Computed values

* Ge6 Ir1 Nb1 O24 Zn8 (space group P-1): r2SCANh E_form -1.70 eV per atom
* Ag2 Ba3 O2 (space group Pnma): r2SCAN+rVV10 cell volume per atom 30.6 A^3/atom